First-principles data

At the PBE+U level, Cu2GaGd2 in Cmce, orthorhombic shows a V/N of 20.6 Å^3/atom. According to r²SCAN, AuLaSn in P63mc, hexagonal (same cell size and shape as LaAuGe) has a mean nearest-neighbour distance of 2.801 Å and a mean distance between the tin site and the 3 closest atoms of 2.642 Å. According to PBEsol, HgP4Pb3V in P-43m, cubic has a formation energy from the elements of 0.21 eV per atom. According to PBEsol, GaIn5P6 in P31m, trigonal has a formation energy from the elements of -0.23 eV per atom. At the PBEsol level, Hf3O8Sn in P-4m2, tetragonal shows a V/N of 11.0 Å^3/atom. According to LDA, GaRu2Al in Fm-3m (on the lattice of GaNi2Al) has an electronic density of states near the Fermi level (within about 0.2 eV) of 0.656 states/eV per atom and a Fermi velocity averaged over the Fermi surface of 5.960 10⁵ m/s. According to Stillinger-Weber (force field), ordered CdSe0.5Te0.5 in P3m1, trigonal ((11-20) in-plane biaxial strain of -1%) has a V/N of 30.4 Å^3/atom. At the PBEsol level, ordered Ge0.5Si0.5O2 in Cmmm, orthorhombic (uniaxial strain ε = +2.4% along [001]) shows a V/N of 8.7 Å^3/atom. According to mBJ, O6Pb2SnTi in P4mm, tetragonal has a computed band gap E_g of 2.36 eV. According to r²SCAN, BiTl in Pm-3m, cubic has an electronic density of states near the Fermi level (within about 0.2 eV) of 0.532 states/eV per atom and a Fermi velocity averaged over the Fermi surface of 12.04 10⁵ m/s. According to SevenNet-l3i5 (machine-learned potential), AlBiLaO6Sc in I-4, tetragonal has a formation energy from the elements of -2.77 eV per atom. At the r²SCAN level, a 2D form of SSb2Te2 shows a lattice constant a of 4.135 Å, a lattice parameter b of 15.09 Å, a mean nearest-neighbour distance of 2.686 Å, a thickness excluding van der Waals radii of 7.323 Å, a minimum distance from S to its nearest neighbors of 2.451 Å and a largest S–ligand distance in the first coordination shell of 2.451 Å.